DFT results

[DFT-r2SCAN] hexagonal WC (P-6m2), antimony diffusion via vacancies, replacing carbon, with a carbon-site vacancy as its partner (remark: not checked against measurements): E_b(solute–vacancy), with E_b > 0 for attraction = 0.26 eV
[PBEsol on r2SCAN geometries] orthorhombic RhSi (Pnma), iridium diffusion via vacancies, Ir_Si + V_Si start, lowest-energy pair with Ir on the Rh site, axes b < a < c (remark: not checked against measurements; may not be converged with the cell's size; the host rearranges differently round the pair and the lone vacancy): E_b(solute–vacancy), with E_b > 0 for attraction = 0.59 eV
[PBEsol on r2SCAN geometries] hexagonal Ta2AlC (P6_3/mmc), calcium diffusion via vacancies, begun from Ca on an Al site and an Al vacancy, lowest pair configuration with Ca relocated to an Ta site (remark: not checked against measurements; the host rearranges differently round the pair and the lone vacancy): E_b(solute–vacancy), with E_b > 0 for attraction = -0.08 eV
[PBEsol on r2SCAN geometries] V2AlC (P63/mmc), Li migration by the vacancy mechanism, on Al's site, paired with a vacancy of Al (remark: not checked against measurements): E_b(solute–vacancy), with E_b > 0 for attraction = -0.11 eV
[DFT-r2SCAN] cubic RuSi (Pm-3m), gold diffusion via vacancies, replacing silicon, with a silicon-site vacancy as its partner (remark: not checked against measurements; may not be converged with the cell's size): E_b(solute–vacancy), with E_b > 0 for attraction = -0.15 eV
[optB86b-vdW on r2SCAN geometries] orthorhombic IrSi (Pnma), niobium diffusion via vacancies, substitutional on the Ir site, paired with an Ir vacancy, b < a < c setting (remark: not checked against measurements): E_b(solute–vacancy), with E_b > 0 for attraction = 0.17 eV
[RPBE on r2SCAN geometries] cubic NbC (Fm-3m), magnesium diffusion via vacancies, replacing niobium, with a niobium-site vacancy as its partner (remark: not checked against measurements; the ideal crystal is unstable in this method): E_b(solute–vacancy), with E_b > 0 for attraction = -0.09 eV
[PBEsol on r2SCAN geometries] Ru2Al3 (I4/mmm), Mg migration by the vacancy mechanism, on Al's site, paired with a vacancy of Al (remark: not checked against measurements): E_b(solute–vacancy), with E_b > 0 for attraction = 0.13 eV
[DFT-r2SCAN] tetragonal WSi2 (I4/mmm), gallium diffusion via vacancies, replacing silicon, with a silicon-site vacancy as its partner (remark: not checked against measurements; may not be converged with the cell's size): E_b(solute–vacancy), with E_b > 0 for attraction = -0.19 eV
[RPBE on r2SCAN geometries] cubic IrAl (Pm-3m), cadmium diffusion via vacancies, replacing iridium, with an iridium-site vacancy as its partner (remark: not checked against measurements): E_b(solute–vacancy), with E_b > 0 for attraction = 0.10 eV
[DFT-r2SCAN] trigonal V2N (P-31m), sodium diffusion via vacancies, replacing vanadium, with a vanadium-site vacancy as its partner (remark: not checked against measurements): E_b(solute–vacancy), with E_b > 0 for attraction = 0.88 eV
[optB86b-vdW on r2SCAN geometries] trigonal Ta2C (P-3m1), bismuth diffusion via vacancies, replacing tantalum, with a tantalum-site vacancy as its partner (remark: not checked against measurements): E_b(solute–vacancy), with E_b > 0 for attraction = 2.65 eV